DFT results

r²SCAN+rVV10 predicts that Al3CO2 in P3 has an E_f of -1.84 eV atom⁻¹. HSE06 hybrid DFT gives 3R-copper(I) aluminate (no spin) an E_f of -2.19 eV atom⁻¹. r2SCAN meta-GGA gives PdSc2O4 in P21/c, No. 14 an E_f of -2.85 eV atom⁻¹. r²SCAN+rVV10 gives CoMn2Br6 in Pnnm, No. 58 an E_f of -0.97 eV atom⁻¹. r2SCAN meta-GGA gives VCrH4 in P4/mmm an E_f of -0.16 eV atom⁻¹. DFT (PBEsol) predicts that Sc2GaAl in Fm-3m has an E_f of -0.54 eV atom⁻¹. r²SCAN+U predicts that Zn3Mn5O8 in P63mc, No. 186 has an E_f of -1.86 eV atom⁻¹. HSE06+D3 gives CoGaTaS5 in P3m1, No. 156 an E_f of -0.82 eV atom⁻¹. r²SCAN+rVV10 gives MoPNSe3 in Pmc21, No. 26 an E_f of -0.03 eV atom⁻¹. r²SCAN+rVV10 predicts that Cu2MgSnS4 in Pmn21 has an E_f of -0.73 eV atom⁻¹. r2SCAN meta-GGA predicts that MoGaSi2 in P42/mnm has an E_f of -0.02 eV atom⁻¹. r2SCAN meta-GGA predicts that Th3SeS2 in P-3m1, No. 164 has an E_f of -1.94 eV atom⁻¹. r²SCAN+rVV10 gives Te2S5 in P2/c, No. 13 an E_f of 0.06 eV atom⁻¹. r2SCAN meta-GGA gives Ga2HfO3 in P21/c, No. 14 an E_f of -2.44 eV atom⁻¹. r2SCAN meta-GGA predicts that W2MoSi3 in P4/nmm, No. 129 has an E_f of -0.28 eV atom⁻¹. r2SCAN meta-GGA gives TbMn4Fe8 in Fmm2, No. 42 an E_f of 0.02 eV atom⁻¹.